First-principles data

single W adatom at a close-packed step on the Ag(100) surface by transition-state theory on PBEsol with r²SCAN+rVV10's prefactor (remark: the same calculation in r2SCAN+rVV10 missed its lab check on barriers; the adatom is metastable, as it's lower once it enters or rearranges the surface; the prefactor is assumed, and may be tenfold off) → on-terrace surface-diffusion hopping rate per path at 25 °C 350000 s⁻¹, on-terrace surface-diffusion hopping rate per path at 100 °C 8.2e+06 s⁻¹, on-terrace surface-diffusion hopping rate per path at 250 °C 2.9e+08 s⁻¹, on-terrace surface-diffusion hopping rate per path at 400 °C 2.1e+09 s⁻¹
isolated Cu adatom at an Zn-alloyed A-type step edge on Cu(111) (Zn in alternate edge sites) by transition-state theory on RPBE with r²SCAN+rVV10's prefactor (remark: the same calculation in r2SCAN+rVV10 missed its lab check on barriers; the added element's arrangement is assumed; only a scale, as the barrier is under 3 kT) → on-terrace surface-diffusion hopping rate per path at 25 °C 2.6e+11 s⁻¹, on-terrace surface-diffusion hopping rate per path at 100 °C 3.9e+11 s⁻¹, on-terrace surface-diffusion hopping rate per path at 250 °C 6.2e+11 s⁻¹, on-terrace surface-diffusion hopping rate per path at 400 °C 8.1e+11 s⁻¹
isolated Rh adatom at an Co-alloyed A-type step edge on Rh(111) (Co in alternate edge sites) by transition-state theory on r²SCAN+rVV10 with PBEsol's prefactor (remark: this method missed its lab check on barriers; the added element's arrangement is assumed; only a scale, as the barrier is under 3 kT) → on-terrace surface-diffusion hopping rate per path at 250 °C 1.5e+11 s⁻¹, on-terrace surface-diffusion hopping rate per path at 400 °C 2.8e+11 s⁻¹
a single Ag adatom at a B step (with a triangular microfacet) of Co(0001) by transition-state theory on RPBE (remark: the same calculation in r2SCAN+rVV10 missed its lab check on barriers; only a scale, as the barrier is under 3 kT) → on-terrace surface-diffusion hopping rate per path at 25 °C 2.3e+11 s⁻¹, on-terrace surface-diffusion hopping rate per path at 100 °C 3e+11 s⁻¹, on-terrace surface-diffusion hopping rate per path at 250 °C 4.1e+11 s⁻¹, on-terrace surface-diffusion hopping rate per path at 400 °C 4.9e+11 s⁻¹